crystal & system & functional & remark & E$_{form}$ (E$_F$ = electrode Fermi level, μ referenced to molecular Cl$_2$ and O$_2$) [eV] \\
\hline
Cl on O's site in a stack of amorphous HfO2 between TiN(001) electrodes & 2.4 Å from the electrode's outer plane at interface 1, at a site bonded to 2 Hf + 1 Ti, 8.6×10¹³ per cm² & PBEsol & one site in one model; includes a wider rearrangement of the stack; not checked against measurements & 4.07 \\